Simulation summary

We ran rVV10 on VSnS4 in P3m1 and found that its max. atomic spin moment m$_{s}$ is 1.086 Bohr magnetons.
We ran DFT (PBEsol) on Cs2Cu2Cl3Br3 in Cm (+0.8% uniaxial strain along [010]) and found that its max. atomic spin moment m$_{s}$ is 0.459 Bohr magnetons.